| Formula | Symmetry | Case | Functional | Spin polarisation of the electronic states near the Fermi level [%] | Highest spin moment of any atom [μ_B] |
|---|---|---|---|---|---|
| RhCo | - | (110) film, about 9 Å thick ({100} on the underlying cubic axes), with Ni for the outermost Co | r²SCAN | -60.96 | 2.179 |
| GdTe2 | P4/nmm | (100) surface, 6.6 Å film | GGA-PBEsol | -22.39 | 6.945 |